r2SCAN+rVV10 run on KPtSi2 [R-3m, #166] finished: magnetization M = 0.00 μ_B/atom
r²SCAN run on CdRaTl [P63/mmc, #194] finished: magnetization M = 0.00 μ_B/atom
HSEsol run on AlKS2 [I-42d, #122] finished: magnetization M = 0.00 μ_B/atom
r²SCAN run on Br4Fr2Pd [I4/mmm, #139] finished: magnetization M = 0.00 μ_B/atom
r2SCAN+rVV10 run on Lu2Bi2Hf3S12 [P1] finished: magnetization M = 0.00 μ_B/atom
r2SCAN+U run on CaMoO4Sc [P4122, #91] finished: magnetization M = 0.00 μ_B/atom
PBE+U run on LiMgMn2O4 [C2/c, #15] finished: magnetization M = 0.00 μ_B/atom
r²SCAN run on AuBa2CuO2 [R-3m, #166] finished: magnetization M = 0.00 μ_B/atom
r2SCAN+rVV10 run on TaO2F [Cmcm] finished: magnetization M = 0.00 μ_B/atom
PBE run on DyPd2Sb [P63/mmc, #194] (remark: 4f moments left out) finished: magnetization M = 0.00 μ_B/atom
r²SCAN run on Mn2N3Ta [Cc, #9] finished: magnetization M = 0.00 μ_B/atom
r2SCAN+rVV10 run on Bi3Se4 [R-3m, #166] finished: magnetization M = 0.00 μ_B/atom
r²SCAN run on GeY3 [Cmcm, #63] finished: magnetization M = 0.00 μ_B/atom
r²SCAN run on Pt4RhSi3Y2 [Ibam, #72] finished: magnetization M = 0.00 μ_B/atom
HSE06 run on TlFeS2 [Ima2] finished: magnetization M = 0.00 μ_B/atom
r2SCAN+rVV10 run on Ra4Ba2Au3As3 [P-3m1] finished: magnetization M = 0.00 μ_B/atom